First-principles data

HSE06 hybrid DFT predicts that SrMgIn3 in I-4m2 has a calculated VBM–CBM gap of 0.00 eV. PET-OMat-S (machine-learned potential) predicts that the (100) surface of TiNi2Al5 in I4/mmm (9.8 Å film) has a surface formation energy of 1.67 J/m2. r2SCAN meta-GGA gives orthorhombic La₂Zn₃GaGe₄ in C222 a DOS within ~0.4 eV of EF of 0.306 states/eV per atom. HSE06 hybrid DFT predicts that S substituting for P in Ga4PAsSb2 in I-4 (1 in 4) (remark: doubtful: it includes the strain energy of another functional's geometry) has a substitutional energy of 0.75 eV. HISS predicts that Ti incorporated on the Sc sublattice (Ti_Sc) in trigonal ScInGaN₃ in P-3m1 (1 of 8 replaced) has a calculated energy of the lowest unoccupied state relative to the highest occupied state of 2.054 eV, a total magnetization of the cell of 1 μB and a maximum spin magnetic moment on a single atom of 0.784 μB. PBEsol+DMFT predicts that a (110)-oriented tetragonal FePt₂Zn surface in P4/mmm (5.9 Å thick film) has a largest lasting magnetic moment of any d shell in the paramagnetic regime of 2.908 μB and an instantaneous d-shell moment (maximum over sites) of 3.033 μB. r2SCAN meta-GGA gives a neutral vacant N site (Va_N) in tetragonal Sc₅CN₄ in I4/m (30-atom host supercell) an average outward displacement of the defect's nearest neighbors of 0.179 Å and a max. displacement of host atoms of 0.199 Å. r2SCAN meta-GGA gives a (10-10)-oriented hexagonal Mn₆Ge₂P surface in P-62m (10.9 Å thick film) a work function φ of 4.27 eV. r2SCAN meta-GGA gives vanadium incorporated on the Hf sublattice (next to 5 Hf, 4 Rh and 4 Zr) in tetragonal ordered Hf₁.₅Zr₀.₅Rh in P4mm (1 of 12 replaced) a length of lattice vector a of 3.242 Å, a c-axis lattice parameter of 10.52 Å, an average of the 13 shortest interatomic distances from the doping site of 3.017 Å and a ΔV/V (per-atom volumes) of -1.720 %. PET-OMat-S (machine-learned potential) predicts that monoclinic YLu₃As₂SbBi in Pm has a volume of 26.5 Å³/atom. r2SCAN meta-GGA gives neutral antisite Mo on the Ta sublattice (Mo_Ta) (site 2 of 2) in orthorhombic ZrTa₂MoS₈ in Pmm2 (24-atom host supercell) a DOS within ~0.4 eV of EF of 0.266 states/eV per atom, a spin polarization around the Fermi energy of 22.12 %, a total magnetization of the cell of 2.016 μB and a maximum spin magnetic moment on a single atom of 0.350 μB. optB86b-vdW gives neutral antisite Ge on the Se sublattice (Ge_Se) in rhombohedral Ge₄SSeTe₂ in R3m (32-atom supercell, referenced to the pure elements) (remark: doubtful: it includes the strain energy of another functional's geometry) a defect formation energy of 1.32 eV. r2SCAN+SOC gives Mg2Pd5Au5 in C2/m a DOS within ~0.4 eV of EF of 0.358 states/eV per atom. r2SCAN meta-GGA predicts that a (100)-oriented tetragonal Ni₃Sb surface in I4/mmm (5.5 Å thick film) has a mean nearest-neighbour distance of 2.503 Å, an extent of the slab's atomic coordinates along the surface normal of 3.911 Å and a shortest interatomic distance of 2.462 Å. HSE06 hybrid DFT predicts that Ga incorporated on the Si sublattice (Ga_Si) (site 1 of 2) in two-layer pseudowollastonite (CaSiO₃) in C2/c (1 of 6 replaced) has a calculated maximum gap around the Fermi energy of 5.309 eV, a calculated energy of the lowest unoccupied state relative to the highest occupied state of 0.272 eV, a total magnetization of the cell of 1 μB and a maximum spin magnetic moment on a single atom of 0.350 μB. r2SCAN meta-GGA predicts that a (010) film of RhCu5 (about 7 Å thick, with Ni for the outermost Cu) has a calculated VBM–CBM gap of 0.00 eV. r2SCAN+SOC gives a neutral In self-interstitial (Inᵢ) in hexagonal Y₆RhIn₂ in P-62m (27-atom host supercell) a DOS within ~0.4 eV of EF of 1.014 states/eV per atom. HSE06 hybrid DFT gives orthorhombic Ga₅As₃Se₃ in Pmm2 an enthalpy of formation of -0.57 eV per atom. r2SCAN-L predicts that monoclinic TaW₂S₄Te₂ in Cm has a DOS within ~0.4 eV of EF of 0.348 states/eV per atom. RS-DDH predicts that N incorporated on the B sublattice (N_B) (4-fold site) in orthorhombic MgB₄ in Pnma (1 of 32 replaced) has a calculated maximum gap around the Fermi energy of 0.829 eV and a calculated energy of the lowest unoccupied state relative to the highest occupied state of 0.829 eV. HSE06 hybrid DFT predicts that a (010)-oriented orthorhombic Hf₂WTiO₈ surface in Imm2 (10.1 Å thick film) has a maximum spin magnetic moment on a single atom of 0.433 μB. HSE06 hybrid DFT gives the (010) surface of Ti3AuAl2 in Cmmm (5.9 Å film) a DOS within ~0.2 eV of EF of 0.700 states/eV per atom. HSE06 hybrid DFT gives the (001) surface of Ta6WMo5 in Immm (13.5 Å film) a DOS within ~0.2 eV of EF of 0.646 states/eV per atom. r2SCAN+rVV10 predicts that a (100)-oriented tetragonal BaSrCa₂Sb₂O surface in I4mm (9.6 Å thick film) has an electron affinity (EA) of 2.20 eV.